Calculated properties

DFT (LDA) gives the (010) surface of FeB-type TiSi (space group Pnma) (5.5 Å film) (remark: doubtful: it includes the strain energy of another functional's geometry) a surface energy of 2.3 J/m2.
PBE0@PBE gives the (0 0 1) face of α-cristobalite O2Si (8.8 Å slab) an ionization potential of 9.9 eV. Experiment gives O2Si (amorphous) an ionisation energy of 9.4 eV.